First-principles data

rhombohedral Ba4Hf3O12Po (#148); DFT-HSE06; computed band gap with spin-orbit coupling 3.61 eV; density 8.17 g/cm³; energy above competing phases 21 meV/atom
orthorhombic GaHKSb (#31), temperature: 300, bands: hse06, carriers: electrons, doping: 19; derived from HSE06 and from r2SCAN's bands fitted to HSE06's (with spin-orbit coupling); computed band gap with spin-orbit coupling 1.53 eV